Computed values

[DFT-PBEsol] TaRu3 (Pm-3m): calculated density = 14.04 g/cc, mean nearest-neighbor separation = 2.726 Å, cell length a = 3.855 Å, Ru-site bond length averaged over the 12 nearest neighbours = 2.726 Å
[DFT-PBE] PbMn₃V₄O₁₂ (Im3̄, #204): calculated density = 6.075 g/cc, mean nearest-neighbor separation = 2.011 Å, cell length a = 7.487 Å, Pb-site bond length averaged over the 12 nearest neighbours = 2.703 Å
[DFT-PBEsol] ordered AgScTe₀.₅Se₁.₅ (Fmm2, #42): calculated density = 4.980 g/cc, mean nearest-neighbor separation = 2.597 Å, cell length a = 8.700 Å, unit-cell edge length b = 8.734 Å, unit-cell parameter c = 11.76 Å, Sc-site bond length averaged over the 4 nearest neighbours = 2.614 Å
[DFT-PBEsol] InGaAlAs₃ (Cm, #8): calculated density = 4.934 g/cc, mean nearest-neighbor separation = 2.480 Å, cell length a = 13.61 Å, unit-cell edge length b = 4.103 Å, unit-cell parameter c = 5.813 Å, angle β between the conventional lattice vectors a and c = 115.2 degrees
[rev-vdW-DF2] CdSnSe₂ (P4mm, #99): calculated density = 5.949 g/cc, mean nearest-neighbor separation = 2.773 Å, cell length a = 5.252 Å, unit-cell parameter c = 3.938 Å, Se-site bond length averaged over the 4 nearest neighbours = 2.835 Å
[DFT-PBEsol] FeGaO3 (R32) (remark: not the ground state): calculated density = 5.801 g/cc, mean nearest-neighbor separation = 1.942 Å, cell length a = 5.044 Å, unit-cell parameter c = 13.53 Å, Ga-site bond length averaged over the 6 nearest neighbours = 2.006 Å; vs expt.: FeGaO3 (orthorhombic, Pna21): density = 5.53 g/cm³ (single crystal, X-ray density, Ga(2-x)Fe(x)O3 with x near 1, X-ray diffraction)
[DFT-PBE] HfZr3Se8 (Amm2): calculated density = 6.204 g/cc, mean nearest-neighbor separation = 2.689 Å, cell length a = 4.650 Å, unit-cell edge length b = 9.264 Å, unit-cell parameter c = 13.47 Å, Se-site bond length averaged over the 2 nearest neighbours = 2.692 Å
[DFT-PBE] Ga₃P₂As (C222₁, #20): calculated density = 4.403 g/cc, mean nearest-neighbor separation = 2.402 Å, cell length a = 5.585 Å, unit-cell edge length b = 16.74 Å, unit-cell parameter c = 5.583 Å
[DFT-r2SCAN] BaGe2O5 (P-1): calculated density = 6.051 g/cc, mean nearest-neighbor separation = 1.901 Å, cell length a = 5.643 Å, unit-cell edge length b = 5.733 Å, unit-cell parameter c = 7.074 Å, Ba-site bond length averaged over the 6 nearest neighbours = 2.670 Å
[DFT-PBEsol] MnPt₃Ni₂ (P2/m, #10): calculated density = 15.95 g/cc, mean nearest-neighbor separation = 2.605 Å, cell length a = 7.640 Å, unit-cell edge length b = 2.720 Å, unit-cell parameter c = 8.117 Å, angle β between the conventional lattice vectors a and c = 110.8 degrees
[DFT-PBE] Mn2SbAs (P-6m2): calculated density = 7.018 g/cc, mean nearest-neighbor separation = 2.605 Å, cell length a = 3.847 Å, unit-cell parameter c = 5.659 Å, As-site bond length averaged over the 6 nearest neighbours = 2.576 Å
[DFT-PBE] TbAs (I4/mmm): calculated density = 7.678 g/cc, mean nearest-neighbor separation = 2.933 Å, cell length a = 4.153 Å, unit-cell parameter c = 5.866 Å, As-site bond length averaged over the 6 nearest neighbours = 2.935 Å
[DFT-PBE] AgCuAs₂Se₂ (Pmn2₁, #31): calculated density = 5.474 g/cc, mean nearest-neighbor separation = 2.448 Å, cell length a = 4.059 Å, unit-cell edge length b = 12.25 Å, unit-cell parameter c = 5.846 Å, Se-site bond length averaged over the 4 nearest neighbours = 2.513 Å
[PBE+D3(BJ)] SnMoS3Te (P3m1): calculated density = 5.723 g/cc, mean nearest-neighbor separation = 2.609 Å, cell length a = 3.305 Å, unit-cell parameter c = 13.45 Å, Sn-site bond length averaged over the 3 nearest neighbours = 2.518 Å
[DFT-PBE] ScAl3B2N6 (P3m1): calculated density = 3.297 g/cc, mean nearest-neighbor separation = 1.752 Å, cell length a = 3.005 Å, unit-cell parameter c = 14.92 Å, Sc-site bond length averaged over the 4 nearest neighbours = 2.027 Å
[DFT-PBE] PdNi₃Si₂ (P3̄m1, #164): calculated density = 7.875 g/cc, mean nearest-neighbor separation = 2.389 Å, cell length a = 3.946 Å, unit-cell parameter c = 5.296 Å, Pd-site bond length averaged over the 14 nearest neighbours = 2.686 Å